Calculated properties

| Crystal | Space group | Case | Method | Remark | Result |
|---|---|---|---|---|---|
| cubic BAs | F-43m | γ-line for a rigid shift of 1/2[1-10] on the (111) plane, glide-type plane, not shuffle | HSE06 on r²SCAN geometries | not checked against measurements | unstable stacking energy, atoms relaxed only perpendicular to the fault plane 6566 mJ/m² |
| interstitial O in a non-crystalline In-Ga-Zn mixed oxide (In:Ga:Zn = 2:1:2 by moles of metal) | - | at a site where it rests at charge 0 as a peroxide ion, with O bonded to Zn at 1.99 Å, Zn at 1.99 Å, and O bonded to Zn at 1.96 Å, In at 2.24 Å, Fermi level at the conduction band minimum, against ½O2 | HISS | a learned potential made the glass; not checked against measurements, and a related check on crystals missed; a single hole may be bound too weakly; one site in one model; a lower form of another sort isn't counted | energy required to form the defect in charge state -1 0.13 eV |
| W(110) bearing 0.9 terrace Cl per nm² | - | etch step *WO2 + *Cl → WO2Cl(g) (the W is an adatom, and takes Cl from the terrace), cell area 1.13 nm² | r²SCAN+rVV10 | not checked against measurements; a higher saddle may lie on the way | kinetic barrier 0.96 eV; ETS − E_products(ads) 0.27 eV |
| NiAl | Pm-3m | Cu on Al's site, rich limits set by the pure elements or spontaneous vacancies, ignoring other compounds | RPBE on r²SCAN geometries | not checked against measurements | solution energy of Cu under Ni-rich conditions, relative to bulk Cu -0.16 eV; solution energy of Cu under Al-rich conditions, relative to bulk Cu 0.88 eV |
| isolated Sc⁰–Sc⁰ atom pair | - | state: lowest found, energy reference: free atoms | scalar-relativistic MP2 | not checked against measurements | interaction energy ΔE_int at 1.2 Å 33.85 eV; interaction energy ΔE_int at 1.3 Å 22.00 eV; interaction energy ΔE_int at 1.5 Å 8.649 eV; interaction energy ΔE_int at 1.6 Å 5.012 eV; interaction energy ΔE_int at 1.8 Å 1.207 eV; interaction energy ΔE_int at 2 Å -0.055 eV |
| TiN (100), bare | - | reaction Ru(EtCp)(dmpd) → Ru(EtCp)* + dmpd* (Ru(EtCp)(dmpd) = (2,4-dimethylpentadienyl)(ethylcyclopentadienyl)ruthenium) at a full inhibitor layer of butanal (bound by butanal → C4H7O* + ½ H2; 5.6 per nm²), less one molecule per cell,, supercell area of 1.78 nm² | r²SCAN+rVV10 | not checked against measurements; from a constrained structure, not a true saddle | ΔETS (vs. separated reactants) 4.91 eV; activation barrier relative to the adsorbed state 5.70 eV; transition-state energy difference between the inhibited and uninhibited surfaces (inhibited − uninhibited, each at its best site) 4.82 eV |
| non-crystalline TiO2 with 4.1 surface OH groups per square nanometer | - | reaction O-H* + MoOCl4 → O-MoOCl3* + HCl, A = 1.46 nm², P = 10 Pa | transition-state theory on rev-vdW-DF2//r²SCAN+rVV10 | this method missed its lab check on sticking probabilities; a lower path may exist; one patch of a glass that a learned potential made; with estimated vibrations | Arrhenius activation energy of the reaction from the adsorbed state at 250 °C 0.40 eV; log10 k_fwd (k_fwd in s⁻¹, adsorbed reactant) at 250 °C 8.8; log10 of the backward rate constant (s⁻¹) at 250 °C 7.1; log10 of the reactive sticking coefficient at 250 °C -0.9 |
| SiCl3F adsorbed on Si-terminated TaSi2(10-12) | - | - | rev-vdW-DF2 | - | ΔZPE_ads 0.02 eV; net QTAIM charge on the adsorbate -0.04 e; adsorption-induced work function change at a coverage of one adsorbate per 1.53 nm² 0.06 eV; top harmonic vibrational frequency of the adsorbed species 900 cm⁻¹ |
| low-density non-crystalline InGaZnO4 (mass density 4.75 g/cm³) | - | In atom (neighbours O at 1.99, 2.05, 2.09 and 2.11 Å; nearest metal In at 3.21 Å; 3.85 Å from the defect) at interstitial H (charge +1; as a hydroxyl; nearest metals Ga at 2.4 Å, In at 2.7 Å, Ga at 3.3 Å, Zn at 3.5 Å and Ga at 3.7 Å) | HSE06 ΔSCF on r²SCAN geometries | not checked against measurements; a learned potential made the glass; without the cell's charged background, about 0.2 eV higher per unit of positive charge | In 3d core-level shift (CLS) from the mean In binding energy in the pristine film 0.22 eV |
| substitutional nitrogen impurity (N_O) in an amorphous oxide of In and Zn in the atomic ratio 1:5 | - | O site originally coordinated by four Zn atoms at 1.96, 1.99, 2.01 and 2.09 Å | HSE | a learned potential made the glass; not checked against measurements, and a related check on crystals missed; a single hole may be bound too weakly; one site in one model | effective correlation energy U_eff -0.36 eV |
| hydroxylated monoclinic HfO2(-111), with 2.3 terminal OH and 2.3 bridging OH per nm² | - | Hf atom (in C2H7HfO3; bonded to 3 O, and to 2 O of the surface) of the adsorbed product of the step O-Hf(OMe)3* + H2O → O-Hf(OH)(OMe)2* + MeOH (earlier: Hf(OMe)4 monomer binds at O-H and loses OMe as MeOH), coverage 0.76 per nm² | HSE06 ΔSCF on r²SCAN+rVV10 geometries | not checked against measurements; the product may have lower forms; less sure for a transition metal in a compound | core-level Hf 4f7/2 binding-energy shift (relative to Hf bonded to 4 O in gaseous Hf(OMe)4) -0.08 eV |
| hexagonal Ru | P6_3/mmc | adsorbed Cl* on the (0001) facet, dense-packed B step with triangular microfacets, non-reconstructed (01-19) vicinal with an A-B-A-B step sequence and 10.5 Å mean step spacing, fcc-site Cl* at the step, bound to 2 Ru_edge and 1 Ru_terrace, one every 8.1 Å of step | GGA-PBEsol | - | height relative to the unrelaxed step edge 1.78 Å; lateral position relative to the bulk-terminated step edge (lower-terrace side positive) -0.72 Å; d_min(Cl-Ru) 2.43 Å |
| Cl substituting for Cu at the coincidence interface of Al-terminated θ-CuAl2(001) with O-terminated α-quartz SiO2(0001) | - | one solute atom per 1.08 nm², with SiO2 strained 3.5% and -0.4% to fit a 3:5 surface-cell match at 15° rotation | RPBE | the same calculation in r2SCAN missed its lab check; an idealized interface, with no sites tried inside the SiO2; the partner has distorted; a lower structure may exist; the conductor would break within itself first; the fracture surfaces are metastable; the bare oxygen-rich face may have a lower form | Rice-Wang strengthening energy per solute atom (positive = strengthening, negative = embrittling), solute remaining on the CuAl2 surface -0.09 eV |
| the gas-phase dissociative ionization e⁻ + SnCl2I → SnCl2⁺ + I + 2 e⁻ | - | - | PBE0-D3(BJ)//ωB97X-D3(BJ) | not checked against measurements | 0 K thermochemical threshold energy 10.75 eV |
| HfSiO4 with an amorphous structure | - | reaction Hf-O + HCl → Hf-Cl + H-O of one molecule with one Hf-O bond, attack at Hf in 5-fold O coordination, leaving O attached to 1 Si and 1 Hf with a bond angle of 109°, at one 1.99 Å bond selected for a low-energy TS | rev-vdW-DF2 on r²SCAN+rVV10 geometries | the same calculation in r2SCAN+rVV10 missed its lab check on reaction energies; a learned potential made the glass; other bonds change too; the search is unsure in glasses with a metal; the attacked bond doesn't fully break | energy of reaction from the separated gas molecule and glass, negative when energetically favored -0.71 eV |
| AlH(CH3)2* → AlH(CH3)* + CH3* on Ru-precovered, Al-terminated RuAl(100) (22.3 Ru/nm²) | - | A = 1.07 nm² | r²SCAN+rVV10//rev-vdW-DF2 | the same calculation in rev-vdW-DF2 missed its lab check on clean surfaces' barriers; the barrier may be far too high, as the path may not begin at the reactant's lowest pose; the program warned about an electronic state; the layer is metastable; further bonds break past the saddle | transition-state energy referenced to the vapour-phase reactant -4.13 eV; TS energy shift, covered minus clean surface, gas-referenced -2.71 eV |
| (111)/(010) interphase boundary between fcc rhodium and MnP-structure NiSi | - | stack order bottom → top, 23:5 coincidence-lattice match, strained by at most 0.4%, twist angle 3° between consecutive crystals' close-packed rows | LAK + Landauer transport | the same calculation in r2SCAN missed its lab check on sharp joins of pure metals; an idealized interface; a lower structure may exist | areal resistance 1.17 fΩ m²; electron reflection coefficient R (mean), bottom Rh side incidence 80.4 %; ⟨R⟩ from the top NiSi side 22.2 %; G/A (Landauer) 0.4383 ×10¹⁵ S/m² |
| gaseous SbMe2(SMe)⁻ | - | doublet, anion of: (methanethiolato)dimethylantimony | ωB97X-D3(BJ) | - | zero-point energy correction 2.994 eV |
| orthorhombic AlY | Cmcm | disorder due to antisite defects, degree of long-range order η = 0.00, 1 for perfect order, 0 for a random alloy | GGA-PBEsol | even the perfect host changes shape in PBEsol, so it may not keep this structure; the lattice partly rebuilt itself on relaxing; a cell changed shape, which a film might not allow | smallest nearest-neighbour separation between aluminum atoms 2.47 Å; smallest separation between any aluminum atom and its nearest yttrium neighbour 2.79 Å; smallest nearest-neighbour separation between yttrium atoms 2.93 Å |
| ZrO2:Mg (6.25 cat%) in the monoclinic P21/c phase with compensating V_O on 3.12% of sites | - | stress-free, Zr30Mg2O62 SQS supercell, one configuration | HSE06 on r²SCAN+rVV10 geometries | not checked against measurements | theoretical band gap (counting any defect levels) 5.16 eV |
| non-crystalline SiO2 with 4.1 surface OH groups per square nanometer | - | Hf(NO3)4 adsorbed on a full inhibitor layer of (dimethylamino)trimethylsilane (bound by SiMe3(NMe2) + H* → SiC3H9* + C2H7N; 2.8 per nm²), less one molecule per cell,, supercell area of 1.45 nm² | ωB97M-V//r²SCAN+rVV10 | not checked against measurements; one patch of a glass that a learned potential made; the slab has a lower form | adsorption energy of the intact molecule, negative when bound -1.07 eV |
| gas-phase reaction CuCl(thf) → CuCl + THF | - | thf: tetrahydrofuran | a collision-limit estimate on r²SCAN-D4//PBE0-D3(BJ) | not checked against measurements | log10 k∞ (s⁻¹), upper bound, 200 °C 0.5; log10 k∞ (s⁻¹), upper bound, 300 °C 3.4; log10 k∞ (s⁻¹), upper bound, 400 °C 5.5 |
| the reaction CH3C(CH2)NH2* → CH2C(CH2)NH2* + H* on Si-terminated NiSi2(111) | - | - | r²SCAN+rVV10//rev-vdW-DF2 | the same calculation in rev-vdW-DF2 missed its lab check | forward activation barrier from the adsorbed reactant 0.59 eV; transition-state energy referenced to the vapour-phase reactant -0.75 eV |
| net deposition reaction Mo(C6H6)2 (g) + 2⁄3 Si3H8 (g) -> MoSi2 (s) + 2 C6H6 (g) + 8⁄3 H2 (g) | - | - | rev-vdW-DF2 | this method missed its lab check, putting depositions too far uphill | reaction energy (electronic) -3.42 eV; Gibbs reaction energy at 200 °C, all gases at 1 bar each -5.11 eV; Gibbs reaction energy at 300 °C, all gases at 1 bar each -5.44 eV; Gibbs reaction energy at 400 °C, all gases at 1 bar each -5.77 eV |